Computed values

PBEsol on HSE06 geometries gives the Ga-N pair (Ga_Ge–N_Ge) in Ge (at the measured lattice, charge -1, spin 1/2, about C3v symmetry, nucleus: Ge with 4 Ge at 2.45 to 2.46 Å, 8.27 Å from the atom with the most spin, mean of 6 alike) (remark: the cell is far too small for this state; sensitive to the k-mesh) a net spin on the atom (in its Voronoi cell) of 0.009 electrons.

PW6B95-D3(BJ)//ωB97X-D3(BJ) gives the gas-phase protolysis GeCl(NH2)3 + NH3 → Ge(NH2)4 + HCl a reaction enthalpy at 298 K of 66.9 kJ/mol.